DFT results

[r²SCAN] LaTiSbO6 (P-31c), (0001) facet, terminated by half a layer of La, with 3 O beneath: energy of occupied surface states above the valence band maximum = 0.15 eV, directionally averaged tensile surface stress = -1.7 N/m
[r²SCAN] cubic hafnium diphosphate (Pa-3), (100) facet, O-terminated, with P beneath: energy of occupied surface states above the valence band maximum = 1.50 eV, directionally averaged tensile surface stress = 2.8 N/m
[r2SCAN+rVV10] RbPSe6 (Pca21), (110) facet, RbSe-terminated, with 2 Se beneath: energy of occupied surface states above the valence band maximum = 0.84 eV, energy of the lowest unoccupied surface state below the CBM = 0.45 eV, directionally averaged tensile surface stress = 0.1 N/m
[r²SCAN] sodium trihydrogen selenite (NaH3Se2O6) (P21/c), (001) facet, O-terminated, with HSe beneath: energy of occupied surface states above the valence band maximum = 0.34 eV, directionally averaged tensile surface stress = 0.5 N/m
[r²SCAN] dysprosium oxysulfate (Dy2O2(SO4)) (C2/c), (001) facet, Dy-terminated, with O beneath (remark: 4f levels left out): energy of occupied surface states above the valence band maximum = 0.49 eV, energy of the lowest unoccupied surface state below the CBM = 1.04 eV, directionally averaged tensile surface stress = 0.4 N/m
[r²SCAN] SrAs2O6 (P-31m), (10-10) surface, ending in 2 O over As: energy of occupied surface states above the valence band maximum = 0.49 eV, directionally averaged tensile surface stress = 1.3 N/m
[r²SCAN] Ba2UO2(PO4)2 (C2/m), (100) facet, O-terminated, with Ba beneath: energy of occupied surface states above the valence band maximum = 0.35 eV, directionally averaged tensile surface stress = 0.3 N/m
[r²SCAN] Ta12MoO33 (C2), (10-1) facet, O-terminated, with half a layer of Ta, half a layer of O, O (out of 3 O), half a layer of Ta, 2 O (out of 3 O), half a layer of O, half a layer of Ta and O beneath: energy of occupied surface states above the valence band maximum = 0.46 eV, directionally averaged tensile surface stress = 2.8 N/m
[r²SCAN] hexagonal YGaO3 (P63cm), (11-20) surface, ending in O over Ga3O5: energy of occupied surface states above the valence band maximum = 0.37 eV, directionally averaged tensile surface stress = 1.3 N/m
[r2SCAN+rVV10] C3H6MnN4O4 (Pca21), (100) facet, terminated by half a layer of H, with O beneath: energy of occupied surface states above the valence band maximum = 0.11 eV, energy of the lowest unoccupied surface state below the CBM = 0.51 eV, directionally averaged tensile surface stress = 0.1 N/m
[r²SCAN] Ge(SO3)2 (P21/c), (10-1) surface, ending in O over O: energy of occupied surface states above the valence band maximum = 0.74 eV, directionally averaged tensile surface stress = 0.4 N/m
[r²SCAN] Al6(BO3)5F3 (P63/m), (10-10) surface, ending in half a plane of F over 2 O: energy of occupied surface states above the valence band maximum = 1.17 eV, energy of the lowest unoccupied surface state below the CBM = 0.60 eV, directionally averaged tensile surface stress = 2.1 N/m
[r²SCAN] dibarium magnesium disilicate (Ba2MgSi2O7) (P-421m), (001) facet, terminated by 2 Ba, with 2 O beneath: energy of occupied surface states above the valence band maximum = 0.13 eV, directionally averaged tensile surface stress = -0.4 N/m
[r²SCAN] LaZnSbO (P4/nmm), (102) surface, ending in ZnO over Sb: energy of occupied surface states above the valence band maximum = 0.27 eV, directionally averaged tensile surface stress = 0.9 N/m
[r2SCAN+U] ReO3-type ferric fluoride (Pm-3m), (110) facet, terminated by half a layer of FeF, with 2 F beneath: energy of occupied surface states above the valence band maximum = 0.53 eV, energy of the lowest unoccupied surface state below the CBM = 0.16 eV, directionally averaged tensile surface stress = 1.5 N/m
[r2SCAN+rVV10] RbBiSiS4 (P21/c), (010) facet, terminated by half a layer of S, with half a layer of S and S beneath: energy of occupied surface states above the valence band maximum = 0.59 eV, energy of the lowest unoccupied surface state below the CBM = 0.19 eV, directionally averaged tensile surface stress = 0.1 N/m
[r²SCAN] cobalt thiogallate (CoGa2S4) (I-4), (001) facet, terminated by half a layer of Ga, with 2 S beneath: energy of occupied surface states above the valence band maximum = 0.38 eV, energy of the lowest unoccupied surface state below the CBM = 0.38 eV, directionally averaged tensile surface stress = 0.2 N/m
[r²SCAN] glaserite-type Cs3NaMo2O8, (01-11) facet, terminated by half a layer of Cs, with O beneath: energy of occupied surface states above the valence band maximum = 0.20 eV, directionally averaged tensile surface stress = 0.4 N/m
[r2SCAN+U] SrMnF6 (R-3m), (10-10) facet, F-terminated, with 2 F and SrMn beneath: energy of occupied surface states above the valence band maximum = 0.42 eV, directionally averaged tensile surface stress = 1.0 N/m
[r2SCAN+U] SrNi2F6 (P-31m), (11-20) facet, terminated by 2 F, with F beneath: energy of occupied surface states above the valence band maximum = 0.44 eV, energy of the lowest unoccupied surface state below the CBM = 0.50 eV, directionally averaged tensile surface stress = 0.3 N/m
[r²SCAN] La6MoO12 (R-3), (0001) facet, terminated by 3 O, with 3 O and 3 La beneath: energy of occupied surface states above the valence band maximum = 0.22 eV, directionally averaged tensile surface stress = 1.1 N/m
[r²SCAN] Sm2O2Se (P-3m1), (01-11) facet, O-terminated, with Sm beneath (remark: 4f levels left out): energy of occupied surface states above the valence band maximum = 0.21 eV, directionally averaged tensile surface stress = 1.3 N/m
[r²SCAN] Li2NbF6 (P-31m), (10-10) surface, ending in LiF2 over NbF2: energy of occupied surface states above the valence band maximum = 0.13 eV, directionally averaged tensile surface stress = -0.4 N/m
[r2SCAN+U] Ba2CrO4 (Pnma), (100) surface, ending in O (out of BaO) over Ba (out of BaO) and Ba: energy of occupied surface states above the valence band maximum = 0.30 eV, directionally averaged tensile surface stress = 0.3 N/m
[r²SCAN] strontium vanadate fluorapatite (Sr5V3O12F), (10-11) facet, terminated by half a layer of O, with Sr, O, half a layer of O and SrVO beneath: energy of occupied surface states above the valence band maximum = 0.37 eV, directionally averaged tensile surface stress = 0.1 N/m
[r²SCAN] scheelite-type barium tungsten oxide, (110) facet, O-terminated, with O beneath: energy of occupied surface states above the valence band maximum = 0.58 eV, directionally averaged tensile surface stress = 0.7 N/m
[r²SCAN] MgGa2F6 (C2/c), (11-1) facet, terminated by F (out of MgF), with Mg (out of MgF) and 3 F beneath: energy of occupied surface states above the valence band maximum = 0.16 eV, directionally averaged tensile surface stress = 0.2 N/m
[r²SCAN] SrSnF6 (Fm-3m), (100) facet, F-terminated, with SrSnF4 beneath: energy of occupied surface states above the valence band maximum = 0.74 eV, directionally averaged tensile surface stress = 0.4 N/m
[r²SCAN] rubidium tetrafluoroaluminate (RbAlF4) (P4/mbm), (101) facet, terminated by half a layer of F, with half a layer of F, RbAl, 2 F, 2 F and RbAl beneath: energy of occupied surface states above the valence band maximum = 0.70 eV, energy of the lowest unoccupied surface state below the CBM = 0.36 eV, directionally averaged tensile surface stress = 0.1 N/m
[r²SCAN] alpha-dizirconium oxide phosphate (C2/m), (10-1) facet, ZrO3-terminated, with O beneath: energy of occupied surface states above the valence band maximum = 0.27 eV, directionally averaged tensile surface stress = 1.3 N/m
[r2SCAN+U] Li2FeBr4 (Cmmm), (201) facet, Br-terminated, with Li2FeBr2 beneath: energy of occupied surface states above the valence band maximum = 0.14 eV, energy of the lowest unoccupied surface state below the CBM = 0.17 eV, directionally averaged tensile surface stress = 0.4 N/m
[r²SCAN] CaHfSiO5 (C2/c), (110) facet, O-terminated, with CaSiO, O and O beneath: energy of occupied surface states above the valence band maximum = 1.15 eV, directionally averaged tensile surface stress = -1.9 N/m